| formula | symmetry | method | volume [Å3/atom] |
|---|---|---|---|
| YBiTeI | R-3m | r2SCAN+rVV10 | 37.8 |
| YMoO4 | I41/a | r²SCAN | 12.4 |
| Hf3Fe2Ni2Si4 | Imm2 | r²SCAN | 14.1 |
| SrNd2O4 | Pnma | r²SCAN | 15.9 |